Computed values

Compound & Space group & Theory & Result \\
\hline
(11$\bar{2}$) Pt$_4$NbTa surface & #12 & RPBE & adsorption energy of H by RPBE -0.33 eV \\
ScLi$_3$O$_3$ & #1 & r2SCAN+rVV10 & net moment 0.00 μB per atom \\
YNb2O6 & Pnma & a learned potential, on a structure that the potential relaxed and DFT didn't & volume by a learned potential, on a structure that it relaxed and DFT didn't 12.02 Å³ per atom; formation energy by a learned potential, on a structure that it relaxed and DFT didn't -3.195 eV per atom; energy above rivals by a learned potential, on a structure that it relaxed and DFT didn't 57 meV per atom \\
Hf$_2$TeSe$_3$ & #164 & r2SCAN+rVV10 & volume 26.9 Å³ per atom \\
CdAg$_2$GeO$_4$ & #121 & r2SCAN & volume 15.0 Å³ per atom \\
(NH4)2C2O4·H2O & P21212 & derived from HSE06, and from the study of self-trapping (r2SCAN+rVV10, with the carrier's self-interaction removed), with any spin-orbit correction & computed band gap, with any spin-orbit shift, less the depth of the self-trapped hole's level 1.66 eV \\
Ti$_4$Cs$_{18}$O$_{17}$ & #2 & r2SCAN & net moment 0.00 μB per atom \\
Y2Po2O7 & Fd-3m & r2SCAN & volume 14.5 Å³ per atom \\